First-principles data

HSE06 hybrid DFT run on Al5GaSb5As (P1) finished: calculated E_gap = 1.49 eV
DFT (PBEsol) run on FeRh3Al2 (P4/mmm) finished: cell volume per atom = 13.1 Å3/atom
vdW-DF3-opt1 run on CI2Se4 (Pna21), at 4 GPa finished: effective mass of electrons = 0.33 m_0
DFT-LDA run on Cs2TlRhCl6 (Fm-3m) (remark: without LO-TO splitting) finished: highest-frequency Γ mode without LO–TO splitting = 320 1/cm
vdW-DF2 run on C14H26NiO6 (P-1) finished: magnetization M = 0.04 μB per atom
r2SCAN meta-GGA run on Sr2MgPb3 (Cm) finished: mean bond length between the Pb site and its 10 nearest neighbours = 3.491 Å
DFT (PBEsol) run on SrAg6As2 (P4/mmm), at 3 GPa finished: density of states N(E) averaged over approximately E_F ± 0.2 eV = 0.341 states/eV per atom
MACE-MPA-0 (machine-learned potential) run on HfCrCN (P3m1) (remark: not the ground state) finished: lowest Γ-point phonon frequency excluding acoustic modes (imaginary reported as negative) = 48.26 1/cm
SevenNet-0 (machine-learned potential) run on BaSrHfS4 (Cmmm) finished: cell volume per atom = 27.1 Å3/atom
r2SCAN meta-GGA run on PdCuAuIn (Pmmm), at 3 GPa finished: cell volume per atom = 15.7 Å3/atom
DFT (PBEsol) run on Be2Ge2P3As (C2) (remark: without LO-TO splitting) finished: highest-frequency Γ mode without LO–TO splitting = 610 1/cm
DFT (PBEsol) run on Ba4Hf3RuO12 (P4/mmm) finished: magnetization M = 0.07 μB per atom
HSE06 hybrid DFT run on Li10SiP2S12 (P42mc) finished: a-axis lattice constant = 8.747 Å, cell length c = 12.54 Å, theoretical density = 1.884 g/cm^3, ⟨d_NN⟩ = 2.210 Å
HSE12s run on Co3Ni3Pd2 (Pmmm) finished: calculated E_gap = 0.00 eV
SevenNet-l3i5 (machine-learned potential) run on PtCd4 (Ccce) (remark: doubtful) finished: lowest Γ-point phonon frequency excluding acoustic modes (imaginary reported as negative) = 11.44 1/cm
r2SCAN meta-GGA run on CdHg3Zn4Se8 (P3m1), (10-10) biaxial strain, ε_∥ = +1.6%, ε_⊥ = 0 finished: strain energy = 5.219 meV atom⁻¹, average in-plane stress (tensile positive) = 1.948 GPa
vdW-DF run on MnPtCu2 (P4/mmm), at 5 GPa finished: cell volume per atom = 13.7 Å3/atom
SOGGA run on PdNiSn4 (P4/mmm) finished: cell volume per atom = 20.8 Å3/atom
r2SCAN+D3(BJ) run on ZrTeS4 (P2/m) (remark: doubtful) finished: effective mass of electrons = 0.51 m_0
DFT (PBEsol) run on RbLi3S2 (C2/m), +0.75% (100) biaxial strain finished: calculated smallest valence-to-conduction band gap at the same k-point = 3.033 eV
SevenNet-0 (machine-learned potential) run on CeCoNiAs2 (P4/nmm), [110] axis strained uniaxially by -1.2% finished: strain energy = 0.542 meV atom⁻¹, applied uniaxial stress (σ > 0 for tension) = -0.876 GPa
SevenNet-l3i5 (machine-learned potential) run on Hg4S3Se (P3m1) (remark: without LO-TO splitting) finished: highest-frequency Γ mode without LO–TO splitting = 260 1/cm
DFT (PBEsol) run on Zr6AlSi (P-6m2) finished: formation energy per atom = -0.36 eV per atom
r2SCAN+D3(BJ) run on LaH2Br (R-3m) finished: G_Hill = 21.07 GPa, VRH Young's modulus = 52.37 GPa, C11 = 110.3 GPa, C12 = 29.83 GPa, C13 = 9.27 GPa
r2SCAN meta-GGA run on LiBrF6 (R-3m) finished: hole effective mass (harmonic mean over directions) = 3.724 m_0
r2SCAN meta-GGA run on RuPt6Ag3 (P3m1) finished: cell volume per atom = 15.6 Å3/atom
r2SCAN meta-GGA run on MgZnHg2Te4 (I-42m), +1% biaxial strain in the (001) plane finished: strain energy = 0.868 meV atom⁻¹, average in-plane stress (tensile positive) = 0.429 GPa
HSE06 hybrid DFT run on TlInF6 (R-3), in the unit cell of TlGaF6 finished: calculated E_gap = 4.85 eV
PET-OMAD-S (machine-learned potential) run on V3Re4 (R-3) finished: formation energy per atom = -0.29 eV per atom
rev-vdW-DF2 run on Pt5PdS12 (C2/m), +1.6% uniaxial deformation along [100], cell otherwise fixed finished: effective mass of electrons = 0.30 m_0
MS0 run on OsPt6Ni (P4/mmm) (remark: doubtful: it includes the strain energy of another functional's geometry) finished: formation energy per atom = -0.01 eV per atom
HSE06 hybrid DFT run on BaIrGeO6 (P312), -1% (0001) biaxial strain finished: magnetization M = 0.33 μB per atom